bare monoclinic ZrO2(-111), surface Zr atom (bonded to 6 O, and to Cl of the adsorbate; 0.8 Å below the adsorbate-free surface's top heavy atom; one of 2 alike) beside reacted SiMe3Cl (split into C3H9Si (on O) and Cl (on Zr)), coverage 0.75 per nm²
functional: PBEsol ΔSCF on r2SCAN+rVV10 geometries
remark: its lab check passed, but had no case like this; other products may be lower; less sure for a transition metal in a compound
core-level Zr 3d5/2 binding-energy shift (relative to the substrate's own line): -0.05 eV

reaction H2* → 2 H* on Ru(0001) precovered with 1.9 dmbd per nm², 1.59 nm² cell, dmbd: 2,3-dimethylbutadiene
functional: harmonic transition-state theory on optB88-vdW//rev-vdW-DF2
remark: the same calculation in rev-vdW-DF2 missed its lab check on clean surfaces' barriers
log10 of the backward rate constant in s⁻¹ (300 °C, per site at unit coverages): 7.9
log10 of the reaction probability per collision from the gas (300 °C, if the layer doesn't block it): 0.0

unimolecular gas-phase decomposition of HfCl(OH)2 to HfCl(OH) + OH
functional: PBE0-D3(BJ)//ωB97X-D3(BJ)
remark: not checked against measurements; the spin-orbit correction may lower a closed shell slightly too much
bond dissociation energy at 0 K: 5.63 eV

isolated slab with 8 metal-atom layers built from bulk ferroelectric Pca21 HfO2 in the (101) orientation, polarization along c, H2O adsorbed on both sides, 3 per side per 36 Å² surface cell
functional: r2SCAN+rVV10
remark: not checked against measurements; it may have no barrier to the lower form; sensitive to the arrangement of H; only metastable; the k-mesh can miss a band edge
ionisation energy (polarization's positive face): 3.42 eV
ionisation energy (polarization's negative face): 6.52 eV
electron affinity (polarization's positive face): 0.69 eV
electron affinity (polarization's negative face): 3.79 eV
calculated band gap (counting any surface states): 2.7 eV

ZnCl/Co(0001)
functional: rev-vdW-DF2
shortest bond from adsorbate Zn to surface Co: 2.51 Å
Zn-Cl bond length within the adsorbate: 2.12 Å

gas-phase reaction Ta(NtBu)(NEtMe)3 + H2O → Ta(NtBu)(NEtMe)2(OH) + HNEtMe
functional: ωB97M(2)//PBE0-D3(BJ)
remark: not checked against measurements; the reactants first form a complex; the barrier from the reactants' complex may be much higher
activation enthalpy at 298 K (one step, from separated reactants): -8.9 kJ/mol

the reaction CuCl* → Cu* + Cl* on Al-terminated θ-CuAl2(001) precovered with 15.7 Al per nm², 1.46 nm² cell
functional: harmonic transition-state theory on r2SCAN+rVV10//rev-vdW-DF2
remark: the same calculation in rev-vdW-DF2 missed its lab check on clean surfaces' barriers; the surface itself rearranges
log10 of the reaction probability per collision from the gas (300 °C): 0.0

intermediate of the gas-phase ligand exchange Ir(acac)(cod) + BH3 → IrH(cod) + BH2OC(CH3)(CHC(CH3)(O)), singlet, with both the old and the new bonds; acac: acetylacetonate, cod: 1,5-cyclooctadiene
functional: r2SCAN-D4//ωB97X-D3(BJ)
remark: not checked against measurements
enthalpy at 298 K relative to the separated reactants: -96.4 kJ/mol